Computed values

Calculations on an O atom (bonded to 2 In and 1 Zn; 2.88 Å from the defect) at an O vacancy (charge +2; the missing O was bonded to 2 In and 1 Zn; nearest metals In at 2.2 Å, In at 2.4 Å, Zn at 2.6 Å, Zn at 3.7 Å and Zn at 3.7 Å) in a-InGaZnO₄ (low density, 5.53 g/cc) with r²SCAN (remark: not checked against measurements; a learned potential made the glass; without the cell's charged background, about 0.2 eV higher per unit of positive charge; with the core hole its sign may differ) yield an initial-state contribution to the O 1s binding energy shift from the average over O atoms in the defect-free film of 0.10 eV and an initial-state chemical shift of the O 1s XPS binding energy from the same atom's defect-free value of 0.52 eV.